CuSr₂O₄ (I4/mmm)
functional: r2SCAN meta-GGA
imaginary part of the interband dielectric function at 3 eV: 1.9
imaginary part of the interband dielectric function at 5 eV: 0.20